Task: estimate the HSE06 ΔSCF on r²SCAN+rVV10 geometries result for an O atom (bonded to O and Al of the surface) of adsorbed atomic O on bare amorphous Al2O3 substrate (adsorbed at a surface density of 0.90 × 10¹⁴ per cm²) (remark: one small patch, and a learned potential made the glass; less sure, as electrons probably drifted into a level that the hole pulls down).
Answer: core-level O 1s binding energy (from the vacuum level of the adsorbate-free surface, calibrated to one measured line) 537.48 eV and core-level O 1s binding-energy shift (relative to the substrate's own line) 0.65 eV

Task: estimate the r²SCAN ΔSCF on r²SCAN+rVV10 geometries result for a surface O atom (bonded to H and Si, and to Al of the adsorbate; level with the adsorbate-free surface's top heavy atom) beside intact adsorbed AlMe on α-cristobalite SiO2(101) slab with single (Q3) silanols at a coverage of 4.9 nm⁻² (adsorbed at a surface density of 0.61 × 10¹⁴ per cm²) (remark: its lab check passed, but had no case like this).
Answer: core-level O 1s binding energy (from the vacuum level of the adsorbate-free surface, calibrated to one measured line) 539.05 eV, core-level O 1s binding-energy shift (relative to the substrate's own line) 1.08 eV, initial-state part of the O 1s shift (relative to the substrate's own line) 0.92 eV and final-state (screening) part of the O 1s shift (relative to the substrate's own line) 0.16 eV

Task: estimate the r²SCAN ΔSCF on r²SCAN+rVV10 geometries result for a surface O atom (bonded to H and Hf, and to Al of the adsorbate; accepting an H bond from O; level with the adsorbate-free surface's top heavy atom) beside intact adsorbed AlMe2(OiPr) on surface-hydroxylated m-HfO2(-111) (2.3 OH_t and 2.3 OH_br per nm²) (adsorbed at a surface density of 0.76 × 10¹⁴ per cm²) (remark: its lab check passed, but had no case like this).
Answer: core-level O 1s binding energy (from the vacuum level of the adsorbate-free surface, calibrated to one measured line) 537.39 eV, core-level O 1s binding-energy shift (relative to the substrate's own line) 2.18 eV, initial-state part of the O 1s shift (relative to the substrate's own line) 0.89 eV and final-state (screening) part of the O 1s shift (relative to the substrate's own line) 1.29 eV